First-principles data

1. w-aluminum nitride, pair made of Si replacing Al and an Al vacancy, charge +1, spin 3/2, about C1 symmetry, nucleus: Al with 4 N at 1.87 to 1.89 Å, 4.64 Å from the atom with the most spin: HSE06 hybrid DFT (remark: the ground state is unsure; the isotropic part lacks core polarization) ²⁷Al isotropic hyperfine coupling constant -9.46 MHz, ²⁷Al anisotropic hyperfine constant b (A∥ = a + 2b) 0.31 MHz
2. sapphire (aluminum oxide), pair made of Mg replacing Al and Zr replacing Al, charge -1, spin 1/2, about C1 symmetry, nucleus: Al with 6 O at 1.78 to 2.00 Å, 3.62 Å from the atom with the most spin: r2SCAN on HSE06 geometries (remark: the isotropic part lacks core polarization) ²⁷Al isotropic hyperfine coupling constant 28.0 MHz, ²⁷Al anisotropic hyperfine constant b (A∥ = a + 2b) 1.21 MHz